NaCl-type neptunium mononitride, V_N (q = 0), 32-atom host supercell, N-rich regime by PET-OMat-S (machine-learned potential) → formation energy E_f 3.79 eV
γ-Ag9In4, V_Ag (q = 0) (site 5 of 6), 52-atom host supercell, Ag-rich regime by DFT-PBEsol (remark: doubtful) → formation energy E_f 0.53 eV
Sr2Ir3AgGe4 [C222], neutral Ir vacancy (4-fold site), 30-atom cell, from the pure elements by r2SCAN+SOC (remark: doubtful: it includes the strain energy of another functional's geometry) → formation energy E_f 0.50 eV
tetragonal CaIn9La2 [P4/mmm, no. 123], V_In (q = 0) (site 4 of 4), 24-atom supercell, referenced to the pure elements by DFT-PBEsol → formation energy E_f 1.21 eV
orthorhombic BCuSc [Cmcm, no. 63], V_B (q = 0), 30-atom supercell, referenced to the pure elements by r2SCAN+rVV10 (remark: doubtful: it includes the strain energy of another functional's geometry) → formation energy E_f 2.71 eV
hexagonal NbNi2 [P63/mmc, no. 194], V_Ni (q = 0) (site 1 of 2), 36-atom host supercell, Ni-rich regime by DFT-r2SCAN → formation energy E_f 1.77 eV
triclinic MgPb3S3Se [P1, no. 1], V_Pb (q = 0) (site 1 of 3), 32-atom supercell, referenced to the pure elements by DFT-r2SCAN → formation energy E_f 2.40 eV
ZnFePO5 [P-1], neutral Fe interstitial, 32-atom cell, from the pure elements by GAM (remark: doubtful: it includes the strain energy of another functional's geometry) → formation energy E_f 0.25 eV
orthorhombic AlN2Zr4 [Cmcm, no. 63], V_Zr (q = 0) (3-fold site), 28-atom supercell, referenced to the pure elements by DFT-HSE06 (remark: doubtful: it includes the strain energy of another functional's geometry) → formation energy E_f 2.76 eV
CaP2O4H4 [C2/c], neutral H vacancy (site 1 of 2), 66-atom cell, from the pure elements by r2SCAN+D3(BJ) → formation energy E_f 1.57 eV
Rh2PtCuAl8 [C222], neutral Cu-on-Pt antisite, 48-atom cell, from the pure elements by DFT-r2SCAN → formation energy E_f 1.57 eV
Ca2Pd3NiAs4 [P-4m2], neutral Ni-on-As antisite (site 2 of 3), 30-atom cell, from the pure elements by DFT (LDA) (remark: doubtful: it includes the strain energy of another functional's geometry) → formation energy E_f 1.15 eV